Within WC, cubic TiPbO$_{3}$ is found to have a calculated E$_{g}$ of 1.6 eV. NbMo3S3Se2Te3 (space group Pm) (+2.25% uniaxial strain along [100], other dimensions held) was studied in LDA, where its calculated E$_{g}$ equals 0.0 eV. trigonal MoTiC (space group No. 157) was studied in GGA-PBE, where its calculated E$_{g}$ equals 0.0 eV. trigonal Cu$_{2}$Al$_{3}$ (space group No. 164) was studied in GGA-PBE, where its calculated E$_{g}$ equals 0.0 eV. monoclinic Ti$_{2}$ZrPb$_{3}$O$_{9}$ (space group No. 6) (biaxially strained by +3.6% in the (001) plane) was studied in GGA-PBEsol, where its calculated E$_{g}$ equals 2.1 eV. Within HSE06@PBE, Ga3P2N (space group Cmc21) is found to have a calculated E$_{g}$ of 2.4 eV. A sheet of GaTe was studied in LDA, where its calculated E$_{g}$ equals 1.4 eV. Within PBE+D3(BJ), rock-salt LaAs (space group Fm-3m) (+1.5% uniaxial strain along [110]) is found to have a calculated E$_{g}$ of 0.0 eV. Within HSE, beta-WSi$_{2}$ is found to have a calculated E$_{g}$ of 0.5 eV. In experiments on WSi2 (hexagonal, P6222), the band gap is 0.4 eV (film, from temperature dependence of resistivity, resistivity versus temperature). Within r²SCAN, tetragonal AgK$_{2}$F$_{4}$ (space group No. 139) is found to have a calculated E$_{g}$ of 0.0 eV. Within LDA, trigonal HfSSe (space group No. 164) is found to have a calculated E$_{g}$ of 0.3 eV. An atomically thin sheet of BiBr$_{3}$ was studied in revPBE, where its calculated E$_{g}$ equals 3.1 eV.